(101) face of α-cristobalite (SiO₂) bearing 4.9 single silanols (≡Si–OH) per square nanometre, reaction O-TaCl3(OH)* + H2O → O-TaCl2(OH)2* + HCl (co-reactant's ligand exchange; following O-H* + TaCl5 → O-TaCl4* + HCl and then O-TaCl4* + H2O → O-TaCl3(OH)* + HCl; the grafted Ta is bonded to one O and one OH of the surface), computational cell spanning 1.63 nm^2
functional: HSE06-D3(BJ)//r²SCAN+rVV10 with a ωB97M-V cluster correction
remark: not checked against measurements; includes a rearrangement of the surface
adsorption energy before reaction (negative if bound): -1.02 eV

H/Si(111) at a coverage of one H on each first-layer Si, reaction Si-H* + Ta(NMe2)5 → Si-Ta(NMe2)4* + HNMe2 (ligand exchange on a hydrogen-ended surface), computational cell spanning 1.15 nm^2
functional: rev-vdW-DF2//r²SCAN+rVV10
remark: not checked against measurements
adsorption energy before reaction (negative if bound): -0.64 eV
reaction energy (from the separated reactants to the separated products): 0.48 eV
reaction energy (from the separated reactants to the separated products, at the best site found): 0.40 eV
reaction energy (from the separated reactants to the adsorbed products, before desorption): 0.02 eV
desorption energy of the gaseous product: 0.46 eV

Si0.5Ge0.5(100), with OH on each dimer's Si and H on its Ge, on alternate sides of the row, etch step (*Ge)(*GeH)(*Si)Si(OH) + HCl(g) → (*Ge)(*Si)SiCl(OH) + *GeH2 (HCl breaking the Si-Ge dimer bond), at the Si that starts bonded to O at 1.66, Si at 2.36, Ge at 2.40 and Ge at 2.46 Å, whose 2.46 Å bond breaks, 1.22 nm² cell
functional: rev-vdW-DF2//r²SCAN+rVV10
remark: not checked against measurements; one random arrangement of the alloy
adsorption energy before reaction (negative if bound): -0.47 eV
reaction energy (from the separated reactants to the product): -1.01 eV

hydroxylated m-HfO₂(1̄11) (2.3 terminal OH, 2.3 bridging OH and 2.3 H₂O per nm²), reaction O-H* + GaMe3 → O-GaMe2* + CH4 (first ligand exchange), 1.31 nm² simulation cell
functional: r²SCAN+rVV10
remark: not checked against measurements; other bonds change too
adsorption energy before reaction (negative if bound): -1.10 eV

Ge(100)-(2×1), with one H on each dimer atom, reaction Ge-H* + GaMe3 → Ge-GaMe2* + CH4 (ligand exchange on a hydrogen-ended surface), 1.28 nm² cell
functional: RPBE//r²SCAN+rVV10
remark: not checked against measurements
adsorption energy before reaction (negative if bound): 0.37 eV
reaction energy (from the separated reactants to the separated products): -0.72 eV
reaction energy (from the separated reactants to the adsorbed products, before desorption): -0.65 eV
desorption energy of the gaseous product: -0.08 eV